Simulation summary

When thermal ALD of Rh on Rh(211) using sequential Rh(acac)(cod), O$_3$ and H$_2$ pulses (doses: 10 Pa for 2 s then 100 Pa for 10 s then 100 Pa for 10 s, with 5 s purges, acac: acetylacetonate, cod: 1,5-cyclooctadiene) is calculated with a mean-field microkinetic model on RPBE//rev-vdW-DF2 (worse than guessing on published processes) (remark: this model missed its lab check; every site acts as a step edge in the model; the precursor already loosens a ligand as it lands; the model has no sink for the precursor's carbon, so any that stays limits growth; saturation is unsure, as dense layers rebuild the surface; no growth of Rh; that may be false, as this functional puts deposition too far uphill), the net Rh growth per cycle at 100 °C is 0.016 atoms/nm², the net Rh growth per cycle at 200 °C is 0.12 atoms/nm² and the net Rh growth per cycle at 300 °C is 0.10 atoms/nm².
We ran a mean-field microkinetic model on RPBE//rev-vdW-DF2 (worse than guessing on published processes) on thermal ALD of RhAl on Al/Rh-terminated RhAl(110) from [RhCl(CO)2]2, then Al(CH3CH(CH2)CH3)3 (doses: 10 Pa for 2 s then 100 Pa for 10 s, with 5 s purges) (remark: this model missed its lab check; growth from the precursor alone may be false; the model has no sink for the precursor's carbon, so any that stays limits growth; no growth of RhAl; that may be false, as this functional puts deposition too far uphill) and found that its net Rh growth per cycle at 200 °C is 0.046 atoms/nm².